DFT results

With PBEsol on HSE06 geometries, we obtain for F on O's site next to N on O's site in HfO2 [Pca21] (charge -1, spin 1/2, on the O site with 3 Hf at a mean 2.10 Å and the O site with 4 Hf at a mean 2.18 Å, about C1 symmetry, nucleus: Hf with 7 O at 2.06 to 2.20 Å, 3.3 Å from the atom with the most spin) (remark: hardly checked against measurements for such a metal; this charge is never the stable one; the electron may be partly the host's own; the orbital term is left out, and may be large; the isotropic part lacks core polarization) an isotropic hyperfine coupling constant of ¹⁷⁷Hf of -7.71 MHz and a ¹⁷⁷Hf anisotropic hyperfine parameter b (A∥ = a + 2b) of 2.84 MHz.